Simulation summary

(210) Mo₂TiV surface in No. 225 by r²SCAN → work function 4.05 eV
(110) AlCo₃Fe₂ surface in No. 65 by r²SCAN → work function 4.38 eV
(101̄3) Mo₄Nb₂W₃ surface in No. 164 by r²SCAN → work function 4.58 eV
(112̄3) Co₂SbTe surface in No. 187 by r2SCAN+rVV10 → work function 4.63 eV
Sr3Au4Ga4 in Immm, (107) surface by r²SCAN → work function 3.48 eV
Ta4VGe3 in I4/mcm, (111) surface by r²SCAN → work function 4.32 eV
(101̄1) Ga₂Y surface in No. 191 by r2SCAN+rVV10 → work function 4.16 eV
(110) Ag₂C₃Se₃ surface in No. 2 by r²SCAN → work function 5.01 eV
W2B in I4/mcm, (101) surface by r²SCAN → work function 4.38 eV
(101) Er₂FeGa₈ surface in No. 123 by r²SCAN → work function 3.87 eV
(103) ThCr2Si2-type Co₂ScSi₂ surface, spin-unpolarized by r²SCAN → work function 4.47 eV
ScNiGa2 in Cmcm, (170) surface, no spin by r²SCAN → work function 3.66 eV
(101̄4) MoNiP₂ surface in No. 194, spin-unpolarized by r²SCAN → work function 4.96 eV
Ta2MoBe2 in P4/mbm, (301) surface by r²SCAN → work function 4.32 eV
(041) Cu₅Ga₂Pd surface in No. 55 by r²SCAN → work function 4.80 eV
(201̄) CsN₂O₆ surface in No. 15 by r²SCAN → work function 6.89 eV
(101) CaPPt₃ surface in No. 129 by r²SCAN → work function 4.39 eV
Hf2O in Pnnm, (120) surface by r²SCAN → work function 3.76 eV
(101̄1) Al₂GdGe₂ surface in No. 164 by r²SCAN → work function 3.44 eV
(112) AgCaPd₂ surface in No. 139 by r²SCAN → work function 3.46 eV
CaB6 in Pm-3m, (211) surface by r²SCAN → work function 4.17 eV; vs measured: CaB6 (Pm-3m): work function = 2.86 eV (thermionic emitter)
(110) BaIn₃Zn surface in No. 107 by r²SCAN → work function 3.39 eV
Fe2Co3Si in Cmmm, (100) surface by r²SCAN → work function 4.87 eV
Tb2Ir2In in C2/c, (11-1) surface by r²SCAN → work function 3.54 eV